PET-MAD-S 1.6 (machine-learned potential) run on Nb6CN5 (P-31m) finished: G_Hill = 183.4 GPa, E_Hill = 444.5 GPa, single-crystal elastic constant C11 = 504.0 GPa, single-crystal elastic constant C12 = 178.0 GPa, single-crystal elastic constant C13 = 88.16 GPa, single-crystal elastic constant C33 = 598.3 GPa